r2SCAN on HSE06 geometries predicts that the C–Zr complex (CO–ZrAl) in alpha-Al₂O₃ (charge 0, spin 1/2, about C1 symmetry, nucleus: Al with 5 O at 1.83 to 2.07 Å and 1 C at 1.94 Å, 1.94 Å from the atom with the most spin) (remark: the isotropic part lacks core polarization) has an a_iso(²⁷Al) of -31.4 MHz and a ²⁷Al dipolar hyperfine coupling b (A∥ = a_iso + 2b) of 2.07 MHz.

hybrid DFT (HSE06) predicts that the Ca–Li complex (CaAl–LiAl) in AlN (charge -2, spin 1/2, about Cs symmetry, nucleus: Al with 4 N at 1.83 to 1.90 Å, 1.83 Å from the atom with the most spin, mean of 2 alike) (remark: the isotropic part lacks core polarization) has an a_iso(²⁷Al) of -30.5 MHz and a ²⁷Al dipolar hyperfine coupling b (A∥ = a_iso + 2b) of 0.85 MHz.